Calculations on RbAc$_{2}$CuSeS$_{3}$ (#63) with HSE06 yield a calculated E$_{g}$ of 2.40 eV.
Calculations on Na5NbO5 (C2/c) with r2SCAN yield an electron band mass of 0.58 m₀.
Calculations on Li$_{2}$AuGe (#216) with r2SCAN yield a total magnetic moment per atom of 0.00 μ_B/atom.
Calculations on ScPd$_{4}$H$_{2}$ (#87) with r2SCAN yield a density of 9.13 g/cm^3, an energy above the convex hull of competing phases of 125 meV/atom, a cohesive energy of 4.01 eV/atom and a density of states at the Fermi energy of 0.41 per eV per atom.